| Formula | Symmetry | Case | Method | Remark | Result |
|---|---|---|---|---|---|
| K₂Rb₃CsAs₂ | P3m1 | - | r2SCAN | - | lattice constant a 5.902 Å; lattice constant c 11.05 Å; density 3.075 g/cm³; mean distance to the nearest neighbour 3.527 Å; shortest distance from As to its first shell of neighbours 3.407 Å; longest distance from As to its first shell of neighbours 3.886 Å |
| K2NaLiSe2 | P-4m2 | - | r2SCAN+D4 | - | mean electronic relative permittivity 3.603; long-wavelength refractive index (mean over directions) 1.898; birefringence (extraordinary less ordinary index) -0.017 |
| Mo₂SrSi₂C | P4/mmm | - | PBEsol+DMFT | - | largest lasting moment of a d shell in the paramagnet 0.167 μB; largest instantaneous moment of a d shell 1.724 μB; mass enhancement of the quasiparticles 1.148 |
| AuRu₂Ca₃ | P4/mmm | - | HSE06 | - | density of states within about 0.2 eV of the Fermi level 0.330 states/eV per atom; spin polarisation near the Fermi level 18.20 %; largest spin moment on one atom 1.500 μB |
| Mg3ZnSTe3 | R3m | - | r2SCAN | - | lowest optical phonon at the zone centre (negative if imaginary) 32.85 cm⁻¹ |
| SnZrCu | P6₃mc | - | SCAN | - | density of states within about 0.2 eV of the Fermi level 0.365 states/eV per atom |
| AgPdY₂ | P4/mmm | (110)-plane biaxial strain: -2% | optPBE-vdW | - | energy relative to the unstrained cell 7.087 meV/atom; mean in-plane stress, positive in tension -2.403 GPa |
| NbPd | Pmma | - | r2SCAN | - | density of states within about 0.2 eV of the Fermi level 0.907 states/eV per atom; mean Fermi velocity 3.921 10⁵ m/s; shear modulus (Hill average) 37.50 GPa; Young's modulus (Hill average) 106.0 GPa; Poisson's ratio (Hill average) 0.414; longitudinal speed of sound in a polycrystal 4.987 km/s |
| Cd₃MgS₂Te₂ | Fmm2 | - | rMGGAC | - | electron effective mass 0.22 m_e |
| ordered AlAs₀.₂Sb₀.₈ | I4̄ | - | PET-OMat-S+D3(BJ) (machine-learned potential) | - | shear modulus (Hill average) 30.72 GPa; Young's modulus (Hill average) 78.17 GPa; elastic constant C11 91.54 GPa; elastic constant C12 36.35 GPa; elastic constant C13 43.68 GPa; elastic constant C33 84.22 GPa |
| IrLi₄O₄ | C2/m | - | r2SCAN | not the ground state; doubtful | electron effective mass 1.72 m_e |
| La2AgIn3 | Cm | - | SevenNet-l3i5 (machine-learned potential) | - | formation energy -0.52 eV/atom |
| Lu₃As₂Bi | P3̄m1 | - | PBEsol | - | bulk modulus 78 GPa |
| W3Si4 | I4/mmm | +2.25% shear strain between [110] and [001] | r2SCAN | - | density of states within about 0.2 eV of the Fermi level 0.170 states/eV per atom; energy relative to the unstrained cell 4.952 meV/atom; shear stress 5.138 GPa |
| ZnAu₄Sc | P1̄ | - | optB88-vdW | - | density of states within about 0.4 eV of the Fermi level 0.380 states/eV per atom |
| ZrKSbO₅ | C2/c | - | r2SCAN | - | static dielectric constant 16.2 |